Calculated properties

r²SCAN with semicore states run on amorphous Ga-Zn mixed oxide with a molar Ga-to-Zn ratio of 5:1, O atom (bonded to 3 Ga at 1.84 to 1.94 Å), quenched structure 6, no defects (remark: such values missed their lab check; a learned potential made the glass) finished: NQCC C_Q for ¹⁷O = 5.93 MHz
PBEsol ΔSCF on r²SCAN geometries run on GaAs, Li–C defect pair (Li_i–C_As), charge 0, atom: C with 4 Ga at 2.08 to 2.10 Å and 1 Li at 2.21 Å, part of the defect (remark: such values missed their lab check; one k-point can split like atoms by about 0.3 eV) finished: C 1s binding energy minus that of carbon substituting for arsenic in charge state -1 = 0.44 eV
PBEsol on rescaled r²SCAN geometries run on Ta2N (P-3m1), freestanding 1.47 nm thick membrane with (0001) surface orientation, made, 9-atomic-layer slab, both surfaces Ta-terminated, unrelaxed spacing of 1.26 Å to the subsurface N layer, T = 300 K, transport along [11-20] (remark: not checked against measurements) finished: conductance per unit width in the ballistic limit (Fermi energy shifted by -0.2 eV) = 13.0 G₀/nm, conductance per unit width in the ballistic limit (Fermi energy shifted by -0.1 eV) = 11.5 G₀/nm, conductance per unit width in the ballistic limit (Fermi energy shifted by +0.1 eV) = 9.24 G₀/nm, conductance per unit width in the ballistic limit (Fermi energy shifted by +0.2 eV) = 10.3 G₀/nm
PBE0-D3(BJ)/SMD//B3LYP-D4 run on aqueous Si-O bond cleavage of Si(OH)F2-OH by HF plus HCl, explicit solvation by 3 extra waters, 1 molar etchant in preassociated form, associative channel (remark: this method missed its lab check) finished: Gibbs free energy of the product complex relative to the separated reactants at 25 °C = 3.5 kJ/mol
r²SCAN+rVV10 run on (-201) surface of β (C2/m) Ga2O3, at a water chemical potential of -1.0 eV relative to the isolated molecule at 0 K, lowest termination found (remark: not checked against measurements) finished: areal density of H2O = 8.9 H2O per nm²
r²SCAN+rVV10 run on N2* on rutile SnO2(110) fluorinated with 4.7 on-top and 4.7 bridging F per nm², coverage 0.78 × 10¹⁴ cm⁻², molecular state finished: surface distortion energy = 0.00 eV, deformation energy of the adsorbate = 0.00 eV, interaction energy (E_int) of the distorted fragments, adsorbate and surface = -0.17 eV, non-local van der Waals contribution to the adsorption energy = -0.09 eV, adsorption ΔZPE = 0.02 eV, highest harmonic ν̃ of the adsorbate = 2433 cm^-1
CCSD(T)//ωB97X-D3(BJ) run on gas-phase dissociative electron attachment e⁻ + SiCl(OMe)3 → SiCl(OMe)2 + OCH3⁻ (remark: not checked against measurements) finished: thermodynamic threshold (T = 0 K) = 3.80 eV
r2SCAN meta-GGA run on zinc-blende AlAs (F-43m), Be on Al's site next to Te on As's site, charge 0, C3v symmetry, atom: the defect's Be, with 3 As and 1 Te as neighbours finished: single-atom spring constant k_max along the stiffest direction with all other atoms clamped = 7.51 eV/Å², self-force constant along the middle principal axis with the rest of the lattice frozen = 7.50 eV/Å², self-force constant along the softest principal axis with the rest of the lattice frozen = 4.44 eV/Å²
ωB97M-V/SMD//B3LYP-D4 run on intermediate in the aqueous cleavage of the Si-O bond of Si(GeH3)3-OH (a cluster model of SiGe) by OH⁻, 3 further explicit waters, etchant at 1 mol/L, associative path; at this point: adduct finished: WBI of the Si–O bond to the leaving group = 0.65, IAO charge on the central Si atom = 0.91 e, charge of the departing O atom in the intrinsic atomic orbital basis = -0.87 e
DFT (PBEsol) run on (Na, F) co-substituted perovskite SrHfO3 (1 Na on Sr sites and 1 F on O sites per 8 formula units), configuration: lowest-energy found, stress: none, space group: Pm, axes: pseudocubic (a ≤ b ≤ c) (remark: not checked against measurements; includes local shifts around the defects) finished: average polar shift of Hf in the a direction = 0.021 Å, avg. Hf polar shift ∥ b = 0.009 Å, site-averaged Hf polar displacement δc = 0.000 Å, point-charge polarization with formal ionic charges = 2.4 μC/cm2
RPBE at r²SCAN's lattice run on cubic Sc2O3 (Ia-3), Al on Sc's site next to F on O's site, charge 0, C1 symmetry finished: average distance between the defect Al atom and 2 neighboring O atoms = 1.913 Å, F–Al bond length at the defect = 2.004 Å
RPBE on r²SCAN geometries run on Al3Ni2 (P-3m1), Bi diffusion by exchange with a vacancy, from substitutional Bi on the Ni sublattice plus an Ni vacancy, the most stable pair having Bi on an Al site (remark: the same calculation in r2SCAN missed its lab check; an upper bound) finished: Q at fixed vacancy concentration = 0.95 eV
PBE0-D3(BJ)//ωB97X-D3(BJ) run on the gas-phase dissociative electron attachment e⁻ + Co(CO)2(NO)(SMe2) → Co(CO)2(SMe2) + NO⁻ (remark: not checked against measurements) finished: thermodynamic threshold (T = 0 K) = 1.68 eV
LAK on r²SCAN geometries run on amorphous In-Zn mixed oxide with a molar In-to-Zn ratio of 2:1, O atom (bonded to 1 In and 3 Zn; 3.43 Å from the defect) at an O vacancy (charge +2; the missing O was bonded to 4 In; nearest metals In at 2.4 Å, In at 2.5 Å, In at 2.5 Å, In at 2.7 Å and Zn at 3.5 Å) (remark: such values missed their lab check; a learned potential made the glass; the sign means little, as η is near 1) finished: NQCC C_Q for ¹⁷O = 1.36 MHz
HSE06 ΔSCF on r²SCAN geometries run on amorphous In-Ga mixed oxide with a molar In-to-Ga ratio of 3:1, O atom (of a hydroxyl; neighbours Ga at 2.11 Å (which has 6 O), In at 2.27 Å (6 O), In at 2.57 Å (6 O); H at 0.974 Å; 0.97 Å from the defect) at interstitial H (charge +1; as a hydroxyl; nearest metals Ga at 2.4 Å, In at 2.6 Å, In at 2.7 Å, In at 2.8 Å and In at 3.1 Å) (remark: a learned potential made the glass; without the cell's charged background, about 0.2 eV higher per unit of positive charge) finished: O 1s core-level binding energy shift relative to the O average in the defect-free film = 1.10 eV
r2SCAN meta-GGA run on B-Nb2O5 (C2/c), In on Nb's site finished: magnitude of the In displacement from its lattice site for defect charge 0 = 0.10 Å
HISS run on argutite (GeO2), As replacing Ge, net spin moment: 1 μB for charge 0, 0 μB for charge -1 (remark: one charge is never the lowest (negative U); such values missed their lab check) finished: reorganisation energy λ for q = 0, starting at the q = -1 equilibrium geometry = 1.32 eV, electron–phonon coupling strength (Huang–Rhys factor) in charge state 0, from the geometry of charge state -1 = 18, ħΩ (charge 0, 0/-1 configuration coordinate) = 67 meV, reorganisation energy λ for q = -1, starting at the q = 0 equilibrium geometry = 1.30 eV, electron–phonon coupling strength (Huang–Rhys factor) in charge state -1, from the geometry of charge state 0 = 18, ħΩ (charge -1, 0/-1 configuration coordinate) = 69 meV
r²SCAN+rVV10 run on H-Ge(110) surface with each top Ge atom singly terminated, etch step (*Ge)(*GeH)2Ge• + C2F6(g) → (*Ge)(*GeH)2GeF + CF3(CF2)(g) (the dangling bond taking F from C2F6), 1.36 nm² supercell finished: ZPE correction to the activation energy from the adsorbed state = -0.08 eV, ZPE(TS) − ZPE(separated reactants) = -0.07 eV, change in zero-point energy upon adsorption, before reaction = 0.01 eV, zero-point correction ΔE_ZPE to the energy of reaction from isolated reactants to isolated products = -0.07 eV
LC-ωPBE-D3(BJ)/SMD//B3LYP-D4 run on aqueous cleavage of the In-O bond of In(OH)2(H2O)-OSn(OH)3 (a cluster model of an oxide of In, Ga, Zn or Sn, such as IGZO or ITO) by oxalic acid, 3 additional explicit waters, etchant concentration 1 mol/L, via initial coordination of the entering group to the metal (remark: this method missed its lab check; no saddle was found, so a constrained structure stands in for it; includes the metal's uptake of water; the metal may hold too few waters; forms with a further bridge, which can be much lower, were left out) finished: G(TS2) − ΣG(isolated reactants) for the In–O bond-forming step at 25 °C = -87.0 kJ/mol
ωB97M-V/SMD//B3LYP-D4 run on oxidation of the Si-Si bond in the silicon cluster model SiF3-SiH2F by H2O2 in aqueous solution, 3 extra explicit H2O, [etchant] = 1 M, multistep oxidation pathway (remark: this method missed its lab check) finished: ΔE_elec of the product complex vs. separated reactants = -639.0 kJ/mol
rev-vdW-DF2//r²SCAN+rVV10 run on fluorinated ZnO(0001) (wurtzite) with a bridging-F coverage of 5.6 nm⁻², etch step *ZnF + *O + HF(g) + H2O(g) → *ZnF-F + *O-H + H2O(g), where F is shared with Zn and Zn (HF splitting its H-F bond over ZnF and O, with H2O as the proton's relay), before the step, one O at the site has bonded Zn neighbors at 1.94, 2.01, 2.04 and 2.05 Å, simulation cell area 1.08 nm² (remark: not checked against measurements; a barrierless path may exist; a higher saddle may lie on the way; the barrier may be largely the molecule's release from another site; the polar slab has an unscreened field; the saddle covers only a later part of the step; the saddle covers only part of the step) finished: reverse barrier height measured from the adsorbed product state = 0.62 eV
r2SCAN meta-GGA run on a Ga vacancy near the interface of SiO2 on the polar faces of GaN, 3.3 Å into the GaN from interface 1, the Ga face, (0001), of GaN against SiO2, at a site bonded to 4 N (remark: one site in one model; not converged with the cell's size; the same calculation in HSE06 missed its lab check) finished: ε(-1/-2) − E_VBM, GaN = 1.16 eV, ε(-2/-3) − E_VBM, GaN = 1.68 eV
ωB97M-V/C-PCM//B3LYP-D4 with no outer waters and a literature proton hydration energy run on deprotonation of [Cd(C2O4)(H2O)4] in water to give [Cd(C2O4)(OH)(H2O)2]⁻, H2O and H⁺, ligand, in any protonation state: oxalate (remark: the same calculation in ωB97M-V/SMD missed its lab check) finished: −log₁₀ Ka (T = 25 °C) = 9.4
r²SCAN+rVV10 run on GaN(0001) with three OH and one H2O per four outermost Ga atoms, one on each, C atom (in C5HF6O2, which has no bond to the surface; bonded to H and 2 C) of reacted hexafluoroacetylacetone (enol) (split into C5HF6O2 (with no bond to the surface) and H (on O)), surface coverage 0.95 nm⁻² (remark: the slab has an unscreened polarization field; the surface is metastable, as it has a lower form; other products may be lower) finished: C–H bond length = 1.08 Å, shortest C–C bond = 1.39 Å, maximum C–C bond length = 1.41 Å, height h above the top non-H atom of the adsorbate-free slab = 3.4 Å
r²SCAN+rVV10//rev-vdW-DF2 run on reaction AlH2(EtCp)* → AlH(EtCp)* + H* on Al-terminated NiAl(100) (remark: this method puts whole depositions too far uphill; an adsorbate's ring lies on the surface, and has nearly left its metal) finished: reaction energy with each species adsorbed separately = 0.01 eV
r2SCAN meta-GGA run on amorphous indium gallium zinc oxide with an atomic ratio of In:Ga:Zn = 1:2:1, O atom (bonded to 2 Ga and 1 Zn; 3.31 Å from the defect) at an O vacancy (charge 0; the missing O was bonded to 1 In and 2 Ga; nearest metals Ga at 1.4 Å, Ga at 1.5 Å, In at 3.3 Å, In at 3.4 Å and Ga at 3.5 Å) (remark: not checked against measurements; a learned potential made the glass; includes a lasting rearrangement of the glass; with the core hole its sign may differ) finished: initial-state contribution to the O 1s binding energy shift from the average over O atoms in the defect-free film = 0.11 eV, initial-state O 1s core-level shift (CLS) from the same atom's binding energy in the pristine structure = 0.03 eV
r2SCAN meta-GGA run on amorphous indium gallium zinc oxide with an atomic ratio of In:Ga:Zn = 2:3:1, O atom (bonded to 2 In and 1 Ga; 2.88 Å from the defect) at an O vacancy holding two H (charge 0; as two H on metals; the missing O was bonded to 1 In and 2 Ga; nearest metals Ga at 2.0 Å, In at 2.1 Å, Ga at 2.5 Å, In at 3.0 Å and Ga at 3.4 Å) (remark: not checked against measurements; a learned potential made the glass; with the core hole its sign may differ) finished: initial-state contribution to the O 1s binding energy shift from the average over O atoms in the defect-free film = -0.21 eV, initial-state O 1s core-level shift (CLS) from the same atom's binding energy in the pristine structure = -0.22 eV
TASK on r²SCAN geometries run on 4H polytype of SiC (P6₃mc) in which beryllium occupies 1.56% of the carbon sites (7.6×10²⁰ dopants per cm³), periodic supercell, dopant charge state q = 0, k site next to 4 Si, undoped r2SCAN cell parameters, site point group 3m, SOC not included (remark: not checked against measurements; another form is close in energy, and other methods may prefer it; the valence band edge is ill-defined) finished: theoretical average minority-spin Be p-level energy in the gap above the valence-band edge = 0.94 eV, theoretical lowest energy of the minority-spin Be p-like state in the forbidden gap, measured from the valence-band maximum = 0.82 eV, theoretical highest energy of the minority-spin Be p-like gap state above the top of the valence band = 1.05 eV, percent occupancy of the minority-spin Be p level in the forbidden gap = 100 %, minority-spin Be p gap-level weight on Be = 27 %
HSE06 hybrid DFT run on oxygen interstitial near the heterointerface of an amorphous Al2O3 film on amorphous SiO2, amorphous SiO2 layer, 5.5 Å away from interface 1, bonded to 2 silicon atom(s) when the charge is +1 and 2 when it is -2 (remark: one site in one model; shallow levels aren't counted; includes a wider rearrangement of the stack; the defect moves or rebonds away from this site; its depth differs with its charge) finished: thermodynamically stable charge state with EF at the valence band maximum of amorphous Al2O3 = 1 e, stable charge state at the CBM of amorphous Al2O3 = -2 e
r²SCAN on HSE06 geometries run on Si2N2O (Cmc21), vanadium (V, which isn't a vacancy) on Si's site, charge -1, spin 1, about C1 symmetry, nucleus: O with 1 Si at 1.59 Å and 1 V at 1.81 Å, 1.81 Å from the atom with the most spin (remark: in a test radical the isotropic part was over 25% off the all-electron value) finished: isotropic hyperfine parameter a for ¹⁷O = 3.36 MHz, ¹⁷O anisotropic HFCC A_aniso (A∥ = A_iso + 2A_aniso) = -1.00 MHz
r²SCAN+rVV10 run on clean (01-12)-oriented α-Fe2O3 slab, top Fe atom (originally bonded to 5 O) carrying 1 OCH3 (the surface has 1 H on its O atoms), surface unit cell of 1.35 nm² finished: net Bader charge on the Fe atom = 1.82 e, overall QTAIM (Bader) charge of the ligands = -0.60 e, outward displacement Δz of the iron atom = 0.31 Å, minimum Fe-surface bond length = 1.89 Å, no. of Fe-surface bonds left = 5
PBEsol on HSE06 geometries run on diamond (C), S–Mg defect pair (S_C–Mg_C), charge -1, spin 1/2, about Cs symmetry, nucleus: C with 3 C at 1.47 to 1.52 Å and 1 Mg at 1.80 Å, 2.61 Å from the atom with the most spin (remark: this charge is never the stable one; probably depends on the cell's size) finished: ¹³C isotropic hyperfine parameter a_iso = 21.3 MHz, anisotropic ¹³C HFC A_aniso (A∥ = A_iso + 2A_aniso) = 2.11 MHz, spin density integrated over the atom's Voronoi cell = 0.026 electrons